Calculated properties

PBEsol on rescaled r²SCAN geometries predicts that a free-standing [100] nanowire (d = 0.96 nm) of trimolybdenum silicide (Mo₃Si) [#223] (longitudinal transport at 300 K, one 24-atom Mo₁₈Si₆ unit per period) (remark: not checked against measurements) has a ballistic conductance for a Fermi level shift of -0.2 eV of 7.60 G₀, a ballistic conductance for a Fermi level shift of -0.1 eV of 7.58 G₀, a ballistic conductance for a Fermi level shift of +0.1 eV of 6.96 G₀ and a ballistic conductance for a Fermi level shift of +0.2 eV of 7.09 G₀.